First-principles data

Q: What does HSE06//r2SCAN+rVV10 give for Si0.5Ge0.5(100), with OH on each dimer's Si and H on its Ge, on alternate sides of the row, after replacing 2.4 OH per nm² by F (1.23 nm² cell) (remark: one random arrangement of the alloy; r2SCAN+rVV10 missed its lab check on level shifts)?
A: The valence band maximum of the slab's upper half relative to vacuum is -5.64 eV and the LUMO level of the upper half of the slab relative to vacuum is -3.92 eV.

Q: What does r2SCAN+rVV10 give for the initially bare InP(110) surface at HCl coverage of 8.2 nm⁻² (1.47 nm² slab cell) (remark: a rebuilt layer, which a real surface needn't reach; this method missed its lab check on level shifts)?
A: The valence band maximum of the slab's upper half relative to vacuum is -6.58 eV and the LUMO level of the upper half of the slab relative to vacuum is -4.73 eV.